| crystal | space group | system | functional | remark | result |
|---|---|---|---|---|---|
| TiGe | Cmcm | (001) surface, 5.5 Å film | r²SCAN+SOC | - | electronic density of states near the Fermi level (within about 0.2 eV) 0.374 states/eV per atom |
| (110)-oriented Al$_{4}$ScY$_{5}$ surface | P4/mmm, no. 123 | 5.0 Å film | WC | - | WF 2.44 eV |
| Bi$_{2}$Sr$_{4}$O | I4/mmm, no. 139 | - | DFT-HSE06 | - | calculated VBM–CBM gap 1.45 eV |
| Pd2NiSn | P4/mmm | - | DFT-r2SCAN | doubtful: the average over energy may be far from the value at the Fermi level itself, and can even change the other way | electronic density of states near the Fermi level (within about 0.4 eV) 0.599 states/eV per atom |
| Bi$_{2}$Pd$_{4}$Sr$_{3}$Sb$_{2}$ | P$\bar{3}$m1, no. 164 | - | r²SCAN+D3(BJ)-ATM | - | E$_{form}$ -0.78 eV per atom |
| Ca$_{5}$Sr$_{4}$Ba$_{4}$ | I4/m, no. 87 | - | DFT-r2SCAN | - | lattice parameter a 15.21 Å; c 6.077 Å; crystal density 2.598 g cm⁻³; mean nearest-neighbor separation 4.127 Å; minimum distance between any two atoms 4.032 Å |
| Sn$_{3}$MnV$_{2}$Si$_{3}$ | C2, no. 5 | - | PET-OMat-S (machine-learned potential) | - | elastic Debye temperature θ$_{D}$ 355.0 K |
| MoTaS$_{2}$Se$_{2}$ | Pmc2$_{1}$, no. 26 | neutral Ta-on-Mo antisite ($\mathrm{Ta_{Mo}}$), 24-atom cell, from the pure elements | N12 | doubtful: it includes the strain energy of another functional's geometry | defect formation energy -0.45 eV |
| SnTe$_{3}$ | P4/mmm, no. 123 | substitutional In impurity at the Sn site ($\mathrm{In_{Sn}}$), 1 in 8 | DFT-HSE06 | - | electronic density of states near the Fermi level (within about 0.4 eV) 0.430 states/eV per atom |
| scandium arsenide | - | thin film exposing the (001) face, about 14 Å thick | WC | - | electronic density of states near the Fermi level (within about 0.2 eV) 0.135 states/eV per atom |
| Ag$_{5}$Se | P$\bar{6}$2m, no. 189 | substitutional S impurity at the Se site ($\mathrm{S_{Se}}$), 1 in 6 | r²SCAN+rVV10 | - | electronic density of states near the Fermi level (within about 0.4 eV) 0.207 states/eV per atom |
| (100)-oriented Ag$_{2}$CaGe$_{2}$ surface | I4/mmm, no. 139 | 4.3 Å film | TM | - | WF 3.88 eV |
| (10$\bar{1}$1)-oriented AlMo$_{2}$ surface | P$\bar{3}$m1, no. 164 | 4.4 Å film | r²SCAN+SOC | doubtful: it includes the strain energy of another functional's geometry | surface energy γ 2.46 J m⁻² |
| Zr$_{3}$C | R$\bar{3}$m, no. 166 | - | PET-MAD-S 1.6 (machine-learned potential) | - | V/N 19.1 A^3/atom |
| Al$_{2}$GaInB$_{2}$As$_{6}$ | Pm, no. 6 | - | PET-OMat-S (machine-learned potential) | - | V/N 20.9 A^3/atom |
| VCr2 | Cmcm | (010) surface, 12.2 Å film | DFT-r2SCAN | - | mean nearest-neighbor separation 2.412 Å; distance between the top and bottom atomic planes of the slab 10.15 Å; minimum distance between any two atoms 2.336 Å |
| tribarium silicate | P$\bar{4}$3m, no. 215 | substitutional Bi impurity at the Si site ($\mathrm{Bi_{Si}}$), 1 in 4 | DFT-PBEsol | - | substitutional energy 7.68 eV |
| ScSeS | P-1 | (100) surface, 14.9 Å film | DFT-PBEsol | - | surface energy γ 0.67 J m⁻² |
| RhRuCaC$_{2}$ | I$\bar{4}$m2, no. 119 | substitutional Ag impurity at the Ru site ($\mathrm{Ag_{Ru}}$), 1 in 5 | DFT-HSE06 | - | electronic density of states near the Fermi level (within about 0.4 eV) 0.208 states/eV per atom |
| Cu$_{3}$Pd$_{3}$Mg$_{2}$ | Pmmm, no. 47 | substitutional Ag impurity at the Cu site ($\mathrm{Ag_{Cu}}$) (next to 4 Cu, 4 Mg and 4 Pd), 1 in 12 | DFT-HSE06 | doubtful: it includes the strain energy of another functional's geometry | substitutional energy -0.06 eV |
| (001)-oriented Al$_{2}$NiSc surface | Cmcm, no. 63 | 6.6 Å film | GAM | doubtful: it includes the strain energy of another functional's geometry | surface energy γ 2.52 J m⁻² |
| (100)-oriented FeMoBaP$_{2}$ surface | I$\bar{4}$m2, no. 119 | 5.8 Å film | SevenNet-l3i5 (machine-learned potential) | - | surface energy γ 1.01 J m⁻² |
| (110)-oriented SnAg$_{4}$La$_{5}$ surface | P4/mmm, no. 123 | 10.5 Å film | DFT-r2SCAN | - | electronic density of states near the Fermi level (within about 0.2 eV) 0.973 states/eV per atom |
| GaRhVTi | F$\bar{4}$3m, no. 216 | - | r²SCAN+rVV10 | - | maximum atom-resolved spin moment 2.412 μ_B |